First-principles data

Formula, Symmetry, System, Theory, Result
(0 0 1)-oriented Na2ThAg2Se4 surface, C2/m, thickness t = 13.9 Å, HISS, ionization potential 4.67 eV
(0 1 0)-oriented TaTe2Br2 surface, C2/m, thickness t = 12.5 Å, r2SCAN, workfunction 5.73 eV
LaPd4Ga, Cmmm, "Pb_Ga defect, 1 out of 6", r2SCAN, DOS within ~0.4 eV of E_F 0.357 states/eV per atom
SrCaAg, I4mm, -, N12-SX, DOS within ~0.2 eV of E_F 0.706 states/eV per atom; mean carrier speed at the Fermi energy 5.595 10⁵ m/s
HfAuCu4, F-43m, -, PBEsol, DOS within ~0.4 eV of E_F 0.434 states/eV per atom
Sc4P3Te, P6_3/mmc, "neutral V_Sc defect (3-fold site), cell size N_atoms = 48", r2SCAN, DOS within ~0.4 eV of E_F 0.217 states/eV per atom
K3InP2, Ibam, "Ga_In defect, Ga doping level: 12.5%", r²SCAN+D3(BJ)-ATM, theoretical largest gap near E_F 1.279 eV; theoretical electronic gap between occupied and empty levels 1.279 eV
Ru4Ni, Immm, -, HSE06, DOS within ~0.2 eV of E_F 0.664 states/eV per atom